Simulation summary

| Formula | Space group | Case | Functional | Result |
|---|---|---|---|---|
| Mn₂Fe₃PtNi₂ | Pm, #6 | Ni_Mn⁰ center (next to 6 Fe, 3 Mn, 1 Ni and 2 Pt), 32-atom cell | r2SCAN | average outward breathing displacement of the defect's nearest neighbours -0.033 angstrom; largest atomic shift in the host crystal 0.146 angstrom |
| double perovskite Ba₂EuNbO₆ | I4/m, #87 | - | MS-PBEl | spin polarisation in the vicinity of the Fermi level 100 %; maximum atom-resolved spin moment 5.997 Bohr magnetons |